DFT results

formula, symmetry, functional, bulk elastic modulus [GPa]
ordered Mg0.5Zn0.5Hf2, No. 123, r2SCAN, 89